Calculated properties

Calculations on dissolved Sc in copper (Fm-3m) with PBEsol on r²SCAN geometries (remark: the same calculation in r2SCAN missed its lab check on differences between solutes) yield an equilibrium activation energy for diffusion by the vacancy mechanism, relative to its most stable site of 1.71 eV.
Calculations on the reaction Hf(cyclo[C(CH2)CHCHCHCH])(CH3O)(MeCp)(CH3)* → Hf(CH3O)(MeCp)(CH3)* + cyclo[C(CH2)CHCHCHCH]* on Si-terminated HfSi(210) (axes b < c < a) with RPBE//rev-vdW-DF2 (remark: this method puts whole depositions too far uphill; an adsorbate's ring lies on the surface, and has nearly left its metal) yield an energy of reaction with all species adsorbed separately of -1.02 eV.
With ωB97M-V without VV10//ωB97X-D3(BJ), we obtain for gaseous TiCl4(py) (name: tetrachloro(pyridine)titanium) (remark: not checked against measurements) a mean static electronic polarisability of 23.9 Å^3.
Calculations on an ordered monolayer of the thiol C2H6S (R-SH → RS* + H*, R = ethyl, H* on a surface anion) on pristine (110) surface of rutile TiO2 (5.23 molecules per nm², 2 per cell) with BEEF-vdW on rev-vdW-DF2 geometries (remark: this kind of calculation missed its lab check; sensitive to the slab's thickness; such changes were mostly too negative; not every molecule is bonded to the surface; protons moved, so the layer isn't quite the equation's product) yield a vacuum level shift ΔE_vac on coating, excluding band bending of -0.25 eV.